DFT results

* amorphous multicomponent oxide with In, Ga and Zn cations in a mole ratio of 2:1:3, O atom (neighbours Ga at 1.86 Å (which has 4 O), Zn at 2.10 Å (4 O), Zn at 2.19 Å (4 O), In at 2.19 Å (5 O); 2.37 Å from the defect) at an O vacancy (charge 0; the missing O was bonded to 2 In, 1 Ga and 1 Zn; nearest metals In at 1.9 Å, In at 2.2 Å, Ga at 2.4 Å, Zn at 3.0 Å and Zn at 3.4 Å): r²SCAN with a full core hole (remark: such values missed their lab check; a learned potential made the glass; includes a lasting rearrangement of the glass) O K-edge absorption onset shift relative to the same atom without the defect -0.59 eV, centre-of-gravity shift of the O K-edge absorption spectrum with respect to the same atom in the defect-free cell -0.32 eV
* amorphous oxide of In and Zn in the atomic ratio 2:1, O atom (of a hydroxyl; neighbours Zn at 2.11 Å (which has 4 O), In at 2.35 Å (6 O), In at 2.44 Å (6 O); H at 0.972 Å; 0.97 Å from the defect) at interstitial H (charge +1; as a hydroxyl; nearest metals Zn at 2.4 Å, In at 2.8 Å, In at 2.8 Å, In at 2.9 Å and In at 3.2 Å): r²SCAN with half a core hole (remark: such values missed their lab check; a learned potential made the glass) O K-edge absorption onset shift relative to the same atom without the defect 2.30 eV, centre-of-gravity shift of the O K-edge absorption spectrum with respect to the same atom in the defect-free cell 1.37 eV
* amorphous oxide of Ga and Zn in the atomic ratio 2:1, O atom (of a hydroxyl; neighbours Ga at 1.94 Å (which has 4 O), Zn at 2.11 Å (4 O), Zn at 2.14 Å (4 O); H at 0.974 Å; 0.97 Å from the defect) at interstitial H (charge +1; as a hydroxyl; nearest metals Ga at 2.4 Å, Zn at 2.5 Å, Zn at 2.6 Å, Ga at 2.8 Å and Ga at 3.1 Å): r²SCAN with half a core hole (remark: such values missed their lab check; a learned potential made the glass) O K-edge absorption onset shift relative to the same atom without the defect 2.44 eV, centre-of-gravity shift of the O K-edge absorption spectrum with respect to the same atom in the defect-free cell 1.07 eV
* amorphous oxide of In and Zn in the atomic ratio 1:5, O atom (neighbours Zn at 1.94 Å (which has 4 O), Zn at 1.95 Å (4 O), Zn at 2.02 Å (4 O), In at 2.23 Å (6 O); 3.99 Å from the defect) at an O vacancy (charge 0; the missing O was bonded to 2 In and 2 Zn; nearest metals In at 1.2 Å, Zn at 2.0 Å, In at 2.5 Å, Zn at 2.7 Å and Zn at 3.6 Å): LAK with a full core hole on r²SCAN geometries (remark: such values missed their lab check; a learned potential made the glass) O K-edge absorption onset shift relative to the same atom without the defect -0.07 eV, centre-of-gravity shift of the O K-edge absorption spectrum with respect to the same atom in the defect-free cell 0.23 eV